Calculated properties

Task: estimate the DD-r2SCAN result for a Sc–Ta defect pair (Sc_Hf–Ta_Hf) in ordered Hf0.5Zr0.5O2 (space group Pc) (an ordered alloy, in its lowest form at each charge) (remark: not checked against measurements).
Answer: E(0/-) - E_VBM 5.19 eV, pressure coefficient of the energy separation from the VBM up to the (0/-1) level 17 meV/GPa and pressure derivative of the (0/-1) level depth below the conduction-band minimum -4 meV/GPa

Q: What does DD-r2SCAN give for an O self-interstitial (O_i) in hexagonal lanthanum oxide (net spin 0 μB at charge +2 and 1 μB at charge +1, in a metastable form at charge +1) (remark: one charge is never the lowest (negative U))?
A: The E(2+/+) - E_VBM is 1.56 eV and the E_CBM - E(2+/+) is 4.48 eV.

Task: estimate the HSE result for Sn on the Mg site (Sn_Mg) in MgO (magnesium oxide) (space group Fm-3m) (net spin 1 μB at charge +1 and 0 μB at charge 0) (remark: one charge is never the lowest (negative U)).
Answer: E(+/0) - E_VBM 4.32 eV and E_CBM - E(+/0) 2.22 eV

Task: estimate the r²SCAN result for O on the Sb site (O_Sb) in gallium antimonide-I (net spin 0 μB at charge +1 and 1 μB at charge 0) (remark: one charge is never the lowest (negative U); this method missed its lab check).
Answer: E(+/0) - E_VBM 0.28 eV and E_CBM - E(+/0) 0.14 eV

Task: estimate the DD-RSH-CAM result for interstitial Mo (Mo_i) in ferroelectric lithium niobate (remark: a lower state may be missing; less sure for a partly filled d or f shell; a charge may not be stable; the guest may have taken a host atom's site; this method missed its lab check).
Answer: E(2+/+) - E_VBM 5.05 eV and E_CBM - E(2+/+) 1.14 eV

Task: estimate the r²SCAN result for a vacancy of N in BN (space group F-43m) (net spin 1 μB at charge +2 and 0 μB at charge +1) (remark: this method missed its lab check).
Answer: E(2+/+) - E_VBM 0.11 eV and E_CBM - E(2+/+) 4.89 eV

Task: estimate the r2SCAN+rVV10 with HSE06 band edges result for interstitial Ru in rhombohedral Bi2Te3 (space group R-3m) (remark: a lower state may be missing; spin-orbit coupling matters here, and is left out; less sure for a partly filled d or f shell; a charge may not be stable; this method missed its lab check).
Answer: E(0/2-) - E_VBM 0.74 eV and E_CBM - E(0/2-) 0.10 eV

Task: estimate the r2SCAN+rVV10 on r2SCAN geometries result for an extra Ag atom in amorphous Zr2Al2O7 (mean over cells' lowest sites) (remark: not checked against measurements; a learned potential made the glass; charge or spin leaves the guest in some cells).
Answer: E(+/-) - E_VBM 3.33 eV

Task: estimate the HISS result for Ru on Ge's site in rutile GeO2 (space group P42/mnm) (net spin 2 μB at charge 0 and 1 μB at charge -1) (remark: this method missed its lab check).
Answer: E(0/-) - E_VBM 3.32 eV and E_CBM - E(0/-) 1.72 eV

Task: estimate the DD-r2SCAN result for Fe on Si's site in 4H-SiC (space group P63mc) (on the hexagonal site of Si, net spin 5 μB at charge -1 and 4 μB at charge -2).
Answer: E(-/2-) - E_VBM 3.12 eV and E_CBM - E(-/2-) 0.38 eV

Task: estimate the r²SCAN result for Sn on the Zn site (Sn_Zn) in ZnTe (zinc telluride) (space group F-43m) (net spin 1 μB at charge +1 and 0 μB at charge 0) (remark: this method missed its lab check).
Answer: E(+/0) - E_VBM 0.80 eV and E_CBM - E(+/0) 1.01 eV

Task: estimate the DD-RSH-CAM result for Ti on the Ge site (Ti_Ge) in ordered GeSe0.75S0.25 (space group P-1) (an ordered alloy, on the 2i site with 1 S + 2 Se neighbours at a mean 2.53 Å) (remark: less sure for a partly filled d or f shell; this method missed its lab check).
Answer: E(+/0) - E_VBM 0.54 eV and E_CBM - E(+/0) 0.87 eV

Q: What does DD-RSH-CAM give for interstitial Mo (Mo_i) in zircon (ZrSiO4) (remark: a lower state may be missing; less sure for a partly filled d or f shell; this method missed its lab check)?
A: The E(3+/2+) - E_VBM is 4.05 eV, the E_CBM - E(3+/2+) is 3.95 eV, the E(2+/+) - E_VBM is 5.22 eV, the E_CBM - E(2+/+) is 2.78 eV, the E(+/0) - E_VBM is 6.10 eV and the E_CBM - E(+/0) is 1.89 eV.

Q: What does r²SCAN give for a Ge–O defect pair (Ge_Si–O_N) in β-silicon nitride (in its lowest form at each charge) (remark: not checked against measurements)?
A: The E(+/-) - E_VBM is 2.28 eV, the pressure coefficient of the energy separation from the VBM up to the (+1/-1) level is 4 meV/GPa and the pressure derivative of the (+1/-1) level depth below the conduction-band minimum is 10 meV/GPa.

Experiment gives ZnSe (F-43m) a defect level above the valence band of 650 meV (for Cu, acceptor) and a defect level below the conduction band of 1.98 eV (single crystal, for Cu, acceptor, Cu on Zn site, singly negative to neutral).
Q: What does HISS give for Cu on the Zn site (Cu_Zn) in zinc-blende ZnSe (net spin 1 μB at charge 0 and 0 μB at charge -1) (remark: this method missed its lab check)?
A: The E(0/-) - E_VBM is 0.72 eV and the E_CBM - E(0/-) is 2.14 eV.

Q: What does r²SCAN give for amorphous SiBCN with 8% H and one added Sb atom (mean over cells' lowest sites) (remark: not checked against measurements; the glass is a bond-switching model; the guest binds to a flaw of the glass in some cells; charge or spin leaves the guest in some cells)?
A: The E(3+/+) - E_VBM is 0.45 eV.

Task: estimate the HSE result for interstitial W (W_i) in ordered In0.5Al0.5P (space group P-4m2) (remark: a lower state may be missing; spin-orbit coupling matters here, and is left out; less sure for a partly filled d or f shell; this method missed its lab check).
Answer: E(2+/+) - E_VBM 0.75 eV, E_CBM - E(2+/+) 1.52 eV, E(+/0) - E_VBM 1.28 eV and E_CBM - E(+/0) 0.98 eV

Q: What does HISS give for Pt on the Zr site (Pt_Zr) in monoclinic zirconia (net spin 1 μB at charge -3 and 0 μB at charge -4, in a metastable form at charge -4) (remark: one charge is never the lowest (negative U); it has rearranged away from the named sites; this method missed its lab check)?
A: The E(3-/4-) - E_VBM is 5.39 eV and the E_CBM - E(3-/4-) is 0.75 eV.

Q: What does DD-r2SCAN give for a Fe–vacancy defect pair (Fe_Ga–V_N) in wurtzite gallium nitride (space group P6_3mc) (in its lowest form at each charge) (remark: not checked against measurements)?
A: The E(0/-) - E_VBM is 2.82 eV, the pressure coefficient of the energy separation from the VBM up to the (0/-1) level is -16 meV/GPa and the pressure derivative of the (0/-1) level depth below the conduction-band minimum is 53 meV/GPa.

Q: What does HSE06 on r2SCAN geometries give for an extra Mn atom in organosilicate glass (SiCOH) with two methyl groups to three Si (mean over cells' lowest sites) (remark: not checked against measurements; the glass is a bond-switching model)?
A: The E(2+/+) - E_VBM is 3.68 eV and the E(+/0) - E_VBM is 3.72 eV.

Task: estimate the r2SCAN with HSE06 band edges result for interstitial Mo (Mo_i) in rhombohedral perovskite lanthanum aluminate (remark: a lower state may be missing; the guest may have taken a host atom's site; less sure for a partly filled d or f shell; r2SCAN misplaces the host's 4f levels; an unsure finite-size correction; the host's gap may be too narrow).
Answer: E(6+/5+) - E_VBM 1.62 eV, E_CBM - E(6+/5+) 3.69 eV, E(5+/4+) - E_VBM 2.21 eV, E_CBM - E(5+/4+) 3.11 eV, E(4+/2+) - E_VBM 2.55 eV and E_CBM - E(4+/2+) 2.77 eV

Task: estimate the r²SCAN result for Ge on Y's site next to N on O's site in cubic Y2O3 (space group Ia-3) (in its lowest form at each charge) (remark: its two charges lie on unlike sites or axes; not checked against measurements).
Answer: E(0/2-) - E_VBM 3.38 eV, pressure coefficient of the energy separation from the VBM up to the (0/-2) level 64 meV/GPa and pressure derivative of the (0/-2) level depth below the conduction-band minimum -36 meV/GPa

Q: What does HSE give for a Mg–vacancy defect pair (Mg_Ga–V_P) in zinc-blende gallium phosphide (in its lowest form at each charge) (remark: not checked against measurements)?
A: The E(-/2-) - E_VBM is 1.62 eV, the pressure coefficient of the energy separation from the VBM up to the (-1/-2) level is -17 meV/GPa and the pressure derivative of the (-1/-2) level depth below the conduction-band minimum is -4 meV/GPa.

Q: What does r²SCAN give for F on O's site next to S on O's site in α-quartz SiO2 (space group P3221) (net spin 1 μB at charge 0 and 0 μB at charge -1, in a metastable form at charge 0) (remark: it has rearranged away from the named sites; one charge is never the lowest (negative U); this method missed its lab check)?
A: The E(0/-) - E_VBM is 3.54 eV and the E_CBM - E(0/-) is 3.07 eV.

Task: estimate the DD-r2SCAN result for a La–Zr defect pair (La_Al–Zr_Al) in alpha-alumina (in its lowest form at each charge) (remark: not checked against measurements).
Answer: E(+/0) - E_VBM 7.24 eV, pressure coefficient of the energy separation from the VBM up to the (+1/0) level 12 meV/GPa and pressure derivative of the (+1/0) level depth below the conduction-band minimum 38 meV/GPa

Task: estimate the DD-RSH-CAM result for Li on the Ga site (Li_Ga) in luzonite-type Ga0.75Al0.25As (an ordered alloy) (remark: may be too deep).
Answer: E(0/-) - E_VBM 0.21 eV, E_CBM - E(0/-) 1.68 eV, E(-/2-) - E_VBM 0.56 eV and E_CBM - E(-/2-) 1.33 eV

Q: What does HSE give for Te on S's site beside a vacancy of S across the layer in free-standing monolayer 2H-MoS2 (remark: such values missed their lab check)?
A: The E(+/0) - E_VBM is -0.09 eV, the E_CBM - E(+/0) is 2.31 eV, the ε(+1/0) vs. vacuum is -6.46 eV, the E(0/-) - E_VBM is 1.73 eV, the E_CBM - E(0/-) is 0.49 eV and the ε(0/-1) vs. vacuum is -4.65 eV.

Q: What does HSEsol give for a Zn–Zr defect pair (Zn_In–Zr_In) in bixbyite indium oxide (in its lowest form at each charge) (remark: its two charges lie on unlike sites or axes; not checked against measurements)?
A: The E(+/0) - E_VBM is 0.41 eV, the pressure coefficient of the energy separation from the VBM up to the (+1/0) level is -8 meV/GPa and the pressure derivative of the (+1/0) level depth below the conduction-band minimum is 43 meV/GPa.

Task: estimate the HSE result for Ni on the Sn site (Ni_Sn) in Zn2SnO4 (zinc orthostannate) (space group P4_122) (remark: less sure for a partly filled d or f shell; the host's gap may be too narrow; this method missed its lab check).
Answer: E(0/-) - E_VBM 1.70 eV, E_CBM - E(0/-) 1.61 eV, E(-/2-) - E_VBM 2.36 eV and E_CBM - E(-/2-) 0.95 eV

Q: What does DD-RSH-CAM + a hydrogenic model with r2SCAN's band mass give for Nb on the Sn site (Nb_Sn) in alpha-tin monoxide (remark: an unsure finite-size correction; less sure for a partly filled d or f shell; the host's gap may be too wide; this method missed its lab check)?
A: The E(+/0) - E_VBM is 0.55 eV.

Q: What does r²SCAN give for an O–O defect pair (O_i–O_i) in InGaZnO4 (IGZO) (space group P2/m) (with its cations ordered, net spin 1 μB at charge +1 and 0 μB at charge 0) (remark: one charge is never the lowest (negative U); the pair isn't bound at some charges; one charge would lose its carrier to a band; this method missed its lab check)?
A: The E(+/0) - E_VBM is -0.04 eV and the E_CBM - E(+/0) is 1.83 eV.

Task: estimate the r2SCAN+rVV10 with spin–orbit coupling result for an interstitial of W within the atomic layer of free-standing single-layer WSi2N4 (remark: the same atoms are lower as another defect; such values missed their lab check).
Answer: E(+/0) - E_VBM 0.31 eV, E_CBM - E(+/0) 1.92 eV, ε(+1/0) vs. vacuum -4.90 eV, E(0/-) - E_VBM 1.93 eV, E_CBM - E(0/-) 0.30 eV and ε(0/-1) vs. vacuum -3.29 eV